| compound | space group | case | method | remark | surface energy [J/m²] |
|---|---|---|---|---|---|
| tetragonal B3Fe5 | I4/mcm | (001) surface | r2SCAN meta-GGA | - | 2.56 |
| rhombohedral Lu4O9Sr3 | R3 | (2-1-19) surface | r2SCAN meta-GGA | perhaps lowered by a distortion | 1.28 |